{"formula": "24R-SZn", "sg": "R3m", "observed": "SZn (β (cubic)): band gap = 3.6 eV (direct)", "xc": "LDA", "calculated bandgap energy [eV]": 1.95}